First-principles data

| crystal | symmetry | system | method | remark | static dielectric constant ε0 | experimental value |
|---|---|---|---|---|---|---|
| Sr2Ag2AsPO8 | Amm2, no. 38 | - | r2SCAN+D3(BJ) | - | 11 | - |
| BeHgZnS3 | Imm2, no. 44 | (100) in-plane biaxial strain of +1.5% | GGA-PBEsol | doubtful | 14 | - |
| KHg2InSe4 | I222, no. 23 | - | GGA-PBEsol | - | 11 | - |
| cubic zinc peroxide | - | ε_biax = +1% in the (110) plane, all other strains zero | r²SCAN | - | 10 | - |
| Tl2ZrF6 | P-3m1, no. 164 | at p = 2.5 GPa | r²SCAN | - | 19 | - |
| NaLi2VS2Se2 | Cmm2, no. 35 | - | r²SCAN | - | 4 | - |
| La2Pd2O5 | P42/m, no. 84 | applied [001]–[110] shear of +4.5% | GGA-PBEsol | - | 19 | - |
| Ga2AlP2As | I-4m2, no. 119 | - | GGA-PBEsol | - | 13 | - |
| Zn3TeS2 | I212121 | +2% biaxial strain in the (001) plane | GGA-PBEsol | doubtful | 19 | - |
| LaAl2GaN4 | Pmm2 | - | r²SCAN | - | 14 | - |
| ZnLuGaSe2STe | P1 | - | GGA-PBEsol | - | 15 | - |
| KPt2Se3 | R-3m | on the lattice of RbPt2Se3 | GGA-PBEsol | doubtful | 14 | - |
| KScS2 | P-3m1 | - | GGA-PBEsol | - | 15 | - |
| KBa2AgBr6 | R3, no. 146 | - | r²SCAN | - | 7 | - |
| Rb2HOBr | P21/m, no. 11 | -1% [001] uniaxial strain | GGA-PBEsol | - | 7 | - |
| Na2LiInBr2Cl4 | P1, no. 1 | +1.6% uniaxial deformation along [100], cell otherwise fixed | r²SCAN | - | 7 | - |
| 3C-silicon carbide | - | applied [110]–[001] shear of +0.75% | r2SCAN+D4 | - | 10 | unstrained SiC (3C, F-43m): static permittivity 9.7 (300 K) |
| tetragonal barium tungstate | - | - | GGA-PBEsol | - | 9 | static permittivity 8.2 (ceramic, microwave frequency, sintered) |
| ZnSnF6 | R-3 | - | r²SCAN | - | 6 | - |
| ScHfTaO6 | P42nm | - | GGA-PBEsol | - | 33 | - |
| magnesium cyanamide | R-3m, no. 166 | (0001) in-plane biaxial strain of +1% | GGA-PBEsol | - | 8 | - |
| Y2SeS2 | C2/m, no. 12 | - | r²SCAN | - | 15 | - |
| LuSb2O4Cl | P4/mmm, no. 123 | (100) in-plane biaxial strain of +1.6% | GGA-PBEsol | - | 40 | - |
| Pb3GeO6 | R-3, no. 148 | in the unit cell of Pb3SnO6 | GGA-PBEsol | doubtful | 61 | - |